Q: What does LAK on r2SCAN geometries give for a Zn atom (bonded to 4 O; to 5 O without the defect; 3.30 Å from the defect) at an O vacancy (charge +2; the missing O was bonded to 3 In and 1 Ga; nearest metals In at 2.0 Å, In at 2.4 Å, In at 2.7 Å, Ga at 2.9 Å and In at 3.2 Å) in amorphous In-Ga-Zn oxide (In:Ga:Zn = 4:2:3) (remark: such values missed their lab check; a learned potential made the glass)?
A: The ⁶⁷Zn quadrupole coupling constant (C_Q) is 21.6 MHz.

Task: estimate the LAK on r2SCAN geometries result for a Zn atom (bonded to 4 O; 3.32 Å from the defect) at interstitial H (charge -1; as a hydroxyl; nearest metals Zn at 2.6 Å, In at 2.7 Å, In at 2.7 Å, In at 2.7 Å and In at 2.9 Å) in a-InGaZnO$_{4}$ (cooling rate 270 K/ps) (remark: such values missed their lab check; a learned potential made the glass; it may ionize in a larger cell; metals trap two of the electrons, and in HSE06 such forms are almost never as stable as charge +1).
Answer: ⁶⁷Zn quadrupole coupling constant (C_Q) -22.8 MHz

Task: estimate the HSE06 on r2SCAN geometries result for a Zn atom (with a share of the trapped electrons; neighbours O at 1.98, 2.04 and 2.05 Å; nearest metal Ga at 2.38 Å; 3.55 Å from the defect) at interstitial H (charge -1; as a hydroxyl; nearest metals Zn at 2.4 Å, Ga at 2.5 Å, Zn at 2.5 Å, Zn at 2.5 Å and Ga at 3.0 Å) in amorphous Ga-Zn-O with Ga:Zn = 1:2 (remark: such values missed their lab check; a learned potential made the glass; metals trap two of the electrons, and in HSE06 such forms are almost never as stable as charge +1).
Answer: ⁶⁷Zn quadrupole coupling constant (C_Q) -24.5 MHz and EFG asymmetry parameter η 0.60

Q: What does HSE06 on r2SCAN geometries give for a Zn atom (bonded to 6 O at 1.98 to 2.38 Å) in amorphous In-Ga-Zn oxide (In:Ga:Zn = 2:1:3) (defect-free, quenched sample 2) (remark: such values missed their lab check; a learned potential made the glass)?
A: The ⁶⁷Zn quadrupole coupling constant (C_Q) is 19.2 MHz.

Q: What does r2SCAN give for a Zn atom (bonded to 4 O; to 5 O without the defect; 2.18 Å from the defect) at an O vacancy (charge +2; the missing O was bonded to 4 Zn; nearest metals Zn at 2.2 Å, Zn at 2.3 Å, Zn at 2.5 Å, Zn at 2.6 Å and Zn at 2.7 Å) in In-Ga-Zn oxide (amorphous, 1:3:6 metal atomic ratio) (remark: such values missed their lab check; a learned potential made the glass)?
A: The ⁶⁷Zn quadrupole coupling constant (C_Q) is 32.9 MHz and the EFG asymmetry parameter η is 0.69.

Q: What does HSE06 on r2SCAN geometries give for a Zn atom (bonded to 3 O and 1 H; to 4 O without the defect; 1.83 Å from the defect) at an O vacancy holding one H (charge +1; as H on metal; the missing O was bonded to 4 Zn; nearest metals Zn at 1.8 Å, Zn at 1.9 Å, Zn at 1.9 Å, Zn at 2.7 Å and Ga at 3.8 Å) in amorphous Ga-Zn-O with Ga:Zn = 1:5 (remark: such values missed their lab check; a learned potential made the glass)?
A: The ⁶⁷Zn quadrupole coupling constant (C_Q) is -21.7 MHz.

Q: What does LAK on r2SCAN geometries give for a Zn atom (bonded to 4 O; 3.68 Å from the defect) at interstitial H (charge -1; as a hydroxyl; nearest metals In at 2.4 Å, Zn at 2.5 Å, Zn at 2.6 Å, Zn at 2.8 Å and Zn at 2.9 Å) in amorphous In-Zn-O with In:Zn = 1:3 (remark: such values missed their lab check; a learned potential made the glass; it may ionize in a larger cell; metals trap two of the electrons, and in HSE06 such forms are almost never as stable as charge +1; includes a lasting rearrangement of the glass)?
A: The ⁶⁷Zn quadrupole coupling constant (C_Q) is 15.7 MHz.

Task: estimate the LAK on r2SCAN geometries result for a Zn atom (bonded to 4 O; 3.79 Å from the defect) at an O vacancy (charge 0; the missing O was bonded to 1 In and 2 Ga; nearest metals In at 1.4 Å, Ga at 2.0 Å, Ga at 2.5 Å, Zn at 3.5 Å and Ga at 3.5 Å) in In-Ga-Zn oxide (amorphous, 2:3:1 metal atomic ratio) (remark: such values missed their lab check; a learned potential made the glass).
Answer: ⁶⁷Zn quadrupole coupling constant (C_Q) 17.8 MHz